Calculated properties

Q: What does CCSD(T)//ωB97X-D3(BJ) give for the gas-phase dissociation TiCl4(CO) → TiCl3(CO) + Cl (remark: not checked against measurements; some of this molecule's thresholds have a large triples correction)?
A: The bond dissociation energy at 0 K is 3.44 eV.

Q: What does PBE0-D3(BJ)//ωB97X-D3(BJ) give for the gas-phase dissociation Mo(vtms)(CO)5 → Mo(vtms)(CO)4 + CO (vtms: vinyltrimethylsilane) (remark: not checked against measurements; a structure keeps a stray imaginary mode)?
A: The bond dissociation energy at 0 K is 1.32 eV.

Task: estimate the PBE0-D3(BJ)//ωB97X-D3(BJ) result for gas-phase Cl-atom elimination from MoO2Cl2(thf), leaving MoO2Cl(thf) (thf: tetrahydrofuran) (remark: not checked against measurements).
Answer: bond dissociation energy at 0 K 3.37 eV